DFT results

When RbKMg2BiSb (Imm2) is calculated with r2SCAN+rVV10 (remark: doubtful: it includes the strain energy of another functional's geometry), the formation enthalpy is -0.66 eV atom⁻¹.

When tetragonal Ca₂Ir₄ZnGa₃ (P4̄m2, #115) is calculated with HSE, the bulk modulus B is 125 GPa.

When a silver atom occupying a nickel lattice site in tetragonal K₃NiO₂ (P4₁2₁2, #92) (substituted fraction x = 1/4) is calculated with GGA-PBEsol, the maximum local spin moment is 0.769 μB.

When a titanium atom occupying a cadmium lattice site in orthorhombic CdP₂ (Pna2₁, #33) (substituted fraction x = 1/8) is calculated with HSE, the a-axis length is 9.923 angstrom, the lattice parameter b is 5.438 angstrom, the c-axis length is 5.204 angstrom, the average distance from the dopant site to its 4 nearest neighbors is 2.561 angstrom and the volumetric strain based on volume per atom is -0.283 %.

We ran EAM (force field) on tetragonal AlPtNi₁₂Cu₂ (I4/mmm, #139) and found that its cell volume per atom is 11.4 A^3/atom.

When Si substituting for V in B-V2O5 (C2/c) (1 in 8) is calculated with HSE, the a-axis length is 11.91 angstrom, the lattice parameter b is 4.643 angstrom, the c-axis length is 5.238 angstrom, the average distance from the dopant site to its 3 nearest neighbors is 1.757 angstrom and the volumetric strain based on volume per atom is -1.242 %.

We ran r²SCAN on a (112̄0)-oriented rhombohedral CsTlO₂ surface (R3̄m, #166) (thickness t = 7.1 Å) and found that its calculated bandgap energy is 1.95 eV.

We ran BEEF-vdW on HgSbAs (P3m1) and found that its electronic density of states near the Fermi level (within about 0.2 eV) is 0.266 states/eV per atom and its Fermi velocity averaged over the Fermi surface is 7.733 10⁵ m/s.

When ZrTiAs2 (P-3m1) is calculated with r²SCAN, the electronic density of states near the Fermi level (within about 0.2 eV) is 0.396 states/eV per atom, the G_VRH is 74.84 GPa, the Young's modulus (Voigt–Reuss–Hill average) is 187.2 GPa, the c11 is 192.6 GPa, the c12 is 80.57 GPa and the c13 is 92.11 GPa.

When a neutral Nb-on-W antisite in Nb2VWC3 (R3m) (28-atom cell, from the pure elements) is calculated with HSE (remark: doubtful: it includes the strain energy of another functional's geometry), the formation energy is -2.03 eV.

When a (112̄0)-oriented hexagonal Nb₄InC₂Bi surface (P6̄m2, #187) (thickness t = 6.5 Å) is calculated with HSE (remark: doubtful: it includes the strain energy of another functional's geometry), the surface energy per unit area is 1.93 J/m^2.

We ran SevenNet-0 (machine-learned potential) on tetragonal Lu₂NiGa (P4/mmm, #123) and found that its cell volume per atom is 19.6 A^3/atom.

We ran HSE06+D3(BJ) on an iodine atom occupying a selenium lattice site (site 3 of 3) in rhombohedral Mo₄Se₇S (R3m, #160) (substituted fraction x = 1/14) and found that its calculated max. energy gap near EF is 0.838 eV and its calculated HOMO-LUMO energy gap ΔEHL is 0.000 eV.

When a (001)-oriented β-LiAlH₄ surface (thickness t = 7.8 Å) is calculated with rev-vdW-DF2, the EA is 2.31 eV.

When Lu substituting for Sc (next to 2 In and 10 Sc) in Sc7In (Fm-3m) (1 in 28) is calculated with GGA-PBEsol (remark: doubtful: the average over energy may be far from the value at the Fermi level itself, and can even change the other way), the electronic density of states near the Fermi level (within about 0.4 eV) is 1.548 states/eV per atom.

We ran DFT-LDA on orthorhombic NbV₅CoRh (Pmm2, #25) (remark: doubtful: it includes the strain energy of another functional's geometry) and found that its formation enthalpy is -0.21 eV atom⁻¹.

When the neutral hafnium vacancy in orthorhombic HfMnIr₂ (Pmmm, #47) (supercell size: 32 atoms, reference: pure elements) is calculated with r²SCAN, the formation energy is 4.99 eV.

When an arsenic atom occupying a selenium lattice site (site 2 of 5) in trigonal Sn₄S₃Se₅ (P3m1, #156) (substituted fraction x = 1/15) is calculated with optB88-vdW (remark: doubtful: the moment doesn't fit the electron count, so bands are partly filled on this k-mesh), the total spin moment ms of the cell is 0.745 μB and the maximum local spin moment is 0.197 μB.

When a neutral chromium-on-boron antisite (site 2 of 3) in hexagonal CrB₂ (P6₃/mmc, #194) (simulation box of 48 atoms) is calculated with MS1, the electronic density of states near the Fermi level (within about 0.4 eV) is 0.346 states/eV per atom.

When a (112̄0)-oriented trigonal Ru₃Ir₂Ni surface (P3m1, #156) (thickness t = 5.4 Å) is calculated with r²SCAN, the electronic density of states near the Fermi level (within about 0.2 eV) is 1.555 states/eV per atom.

We ran WC on a (110)-oriented cubic Cs₂KIrF₆ surface (Fm3̄m, #225) (thickness t = 12.8 Å) and found that its EA is 1.71 eV.

We ran DFT-LDA on the neutral tin vacancy (site 6 of 7) in triclinic Sn₇Ge₉ (P1, #1) (in the tin-rich limit, using a cell of 32 atoms) (remark: doubtful: it includes the strain energy of another functional's geometry) and found that its formation energy is 2.27 eV.

When a silicon atom occupying an arsenic lattice site in tetragonal Ga₄P₃As (I4̄2m, #121) (substituted fraction x = 1/4) is calculated with HSE, the calculated max. energy gap near EF is 1.785 eV and the calculated HOMO-LUMO energy gap ΔEHL is 0.000 eV. In experiments on GaP0.75As0.25 (alloy, F-43m), the band gap is 2.12 eV (300 K, indirect, single-crystal epitaxial film, optical measurement).

When a neutral Sb vacancy (site 3 of 5) in Ga5AlPSb5 (P1) (24-atom cell) is calculated with r²SCAN, the average outward displacement of the defect's nearest neighbors is -0.289 angstrom and the displacement d_max of the most displaced host atom is 0.930 angstrom.